Computed values

Q: What does r²SCAN+rVV10 give for NaCsO (P21/c)?
A: The pressure derivative of the average refractive index (dn/dP) is 10.79 10⁻³ per GPa, the highest photoelastic stress coefficient is 29.8 per TPa, the maximum acousto-optic figure of merit M2 for longitudinal waves is 13.29 10⁻¹⁵ s³/kg and the highest value of the Brillouin figure n⁷p²/(ρv) is 132.9 10⁻⁹ m² s/kg.

Q: What does r2SCAN meta-GGA give for InBiLi2S4 (Imma)?
A: The V/N is 20.3 A^3/atom.

Task: estimate the HSE06 hybrid DFT result for NiCs2Se4 (C2/m).
Answer: calculated band gap 1.73 eV

Task: estimate the HSE06 hybrid DFT result for Ba4Pb3O10 (Cmce).
Answer: calculated band gap 1.01 eV

Q: What does r²SCAN+rVV10, from the optical spectrum give for Bi2Zn2K (I4/mmm)?
A: The plasma frequency of the Drude term is 4.41 eV.

Q: What does HSE06 hybrid DFT give for K2PdC4N4 (P21/c)?
A: The net spin moment is 0.00 μB/atom.

Task: estimate the r2SCAN meta-GGA result for ReSi2N4 (R3m).
Answer: mass per unit volume 6.65 g/cm^3, ΔE vs. competing phases 143 meV/atom, cohesive energy of the solid 5.88 eV/atom and DOS at EF 0.09 per eV per atom

Q: What does HSE06, of the electrons alone, at long wavelengths give for PON (Pna21)?
A: The optical birefringence is 0.179 and the n is 1.620.

Q: What does r2SCAN meta-GGA give for NaSH (R3m)?
A: The ion-clamped dielectric constant (r²SCAN) is 3.18.

Q: What does r2SCAN meta-GGA give for Ga2ZnCa2 (Cmcm)?
A: The solar absorption efficiency of a flat surface is 37 %, the localized surface plasmon resonance quality factor −ε1/ε2 at 250 nm is 0.43, the power reflection coefficient at 250 nm is 42 %, the T_vis (daylight, 10 nm thick film) is 29 % and the polarization contrast in reflectance at 250 nm is 27 points.

Task: estimate the r2SCAN meta-GGA result for Si2B3O4N3 (P1).
Answer: mass per unit volume 2.39 g/cm^3, ΔE vs. competing phases 37 meV/atom and cohesive energy of the solid 6.63 eV/atom

Q: What does r2SCAN meta-GGA give for Mn3AgAu (P4/nmm)?
A: The root mean square Fermi velocity is 5.83 10⁵ m/s.

Task: estimate the DFT (PBEsol) result for CaBN (Cmcm).
Answer: ω_log 37.2 meV, defect-free London length λL 64 nm, superconducting coherence length in the clean limit 1406 nm and electron–phonon coupling constant times mean square phonon energy 946 meV²

Task: estimate the r²SCAN+D4 result for Cd2LiCl5 (P3m1).
Answer: lowest optical phonon frequency at Γ 21 cm⁻¹, max. Gamma-point phonon frequency (incl. LO/TO splitting) 479 cm⁻¹ and lowest principal static relative permittivity 6.91

Q: What does r2SCAN meta-GGA give for CoReSi (P4/nmm)?
A: The mass per unit volume is 12.41 g/cm^3, the ΔE vs. competing phases is 194 meV/atom, the cohesive energy of the solid is 5.77 eV/atom and the DOS at EF is 0.45 per eV per atom.

Q: What does PBE force theorem give for L12 Fe3Ge (transition: Curie)?
A: The force-theorem Weiss temperature is 1320 K and the magnon bandwidth from the magnetic force theorem is 541 meV.

Q: What does r²SCAN+rVV10 give for Cs2GeCl4 (Fmm2)?
A: The mass per unit volume is 3.36 g/cm^3, the ΔE vs. competing phases is 15 meV/atom and the cohesive energy of the solid is 3.35 eV/atom.

Q: What does Boltzmann equation in r²SCAN+rVV10 give for HgK4As2 (R-3m) (temperature: 300)?
A: The isotropic average of the lattice thermal conductivity tensor at room temperature (Boltzmann transport, r2SCAN meta-GGA) is 1.16 W/(m K).

Task: estimate the r²SCAN+rVV10 result for Li3N2H3 (Pm).
Answer: E_form -0.57 eV/atom

Q: What does r2SCAN meta-GGA give for Sc2GeS (I41/amd)?
A: The electron-phonon resistivity at 300 K is 25.4 micro-ohm cm.

Task: estimate the HSE06 hybrid DFT result for Tl3OCl (Pm-3m).
Answer: E_form -0.42 eV/atom

Task: estimate the r²SCAN+rVV10 result for ZnAg2Cl6 (C2).
Answer: mass per unit volume 3.95 g/cm^3, ΔE vs. competing phases 23 meV/atom, cohesive energy of the solid 2.60 eV/atom and DOS at EF 0.18 per eV per atom

Q: What does a calculation of effective masses (r²SCAN on HSE06+D3's structure, without spin-orbit coupling) give for GaPSe3 (R-3)?
A: The splitting between the spin-up and spin-down valence band maxima is 0.00 eV.

Q: What does r2SCAN meta-GGA give for ScYK2O4 (C2/m) (window: 50 140)?
A: The position of the strongest infrared absorption line in the range 50 to 140 cm⁻¹ is 117 cm⁻¹, the IR intensity of the strongest mode between 50 and 140 cm⁻¹ is 4 km/mol per formula unit, the ΣI_IR/V (50–140 cm⁻¹) is 0.06 km/mol per Å³, the fraction of the full-spectrum IR intensity in the strongest line between 50 and 140 cm⁻¹ is 0.0 % and the frequency of the highest optical mode at q = 0 neglecting LO–TO splitting is 523 cm⁻¹.

Q: What does r2SCAN meta-GGA give for TlCu4S3 (P4/mmm)?
A: The electron-phonon resistivity at 300 K is 96.3 micro-ohm cm.

Task: estimate the r²SCAN with spin-orbit coupling result for KLiGa2As2 (P-6m2).
Answer: signed inversion gap at the r2SCAN level (positive if normal, negative if inverted) 0.35 eV

Task: estimate the r²SCAN+rVV10 result for PbBa2 (Pnma).
Answer: CBM effective mass 0.33 m₀

Q: What does HSE06 hybrid DFT give for SrO2 (I4/mmm)?
A: The calculated Eg (direct) is 4.68 eV.

Q: What does HSE06 hybrid DFT give for SmCrS3 (Pnma) (remark: 4f levels left out)?
A: The calculated Eg (direct) is 1.06 eV.

Task: estimate the r²SCAN+rVV10 result for BeCs2SiS4 (C2).
Answer: net spin moment 0.00 μB/atom

Task: estimate the r2SCAN meta-GGA result for WSn2MgO6 (R3).
Answer: calculated Kane energy at the minimum direct band gap 0.05 eV

Q: What does r2SCAN meta-GGA give for ThPtPo (P4/nmm)?
A: The V/N is 28.2 A^3/atom.